Simulation summary

formula  symmetry  method  formation energy [eV per atom]  experiment
Zr2Mn3Co3Ir2  R-3m  DFT-r2SCAN  -0.45  -
Ni3CuH2  Cmmm  DFT-r2SCAN  0.02  -
Np3Pt3Ga8  Immm  DFT-r2SCAN  -0.68  -
Zr2ICl5  Amm2  r2SCAN+rVV10  -1.94  -
CrB3O6  Fdd2  DFT-PBE  -2.15  -
AcOI  P4/nmm  rev-vdW-DF2  -2.90  -
Li7Bi2S2Br9  I4/mmm  r2SCAN+D4  -1.35  -
UIrPtSi2  P4/nmm  DFT-r2SCAN  -1.00  -
Ba2ThSnO6  C2/m  DFT-r2SCAN  -3.06  -
Os2Si  I4/mmm  DFT-PBE  -0.07  -
SeO2  Pm  r2SCAN+rVV10  -0.71  SeO2 (P42/mbc): formation enthalpy = -230 kJ/mol (298 K)
Tl2TaF7  P-4m2  DFT-r2SCAN  -2.97  -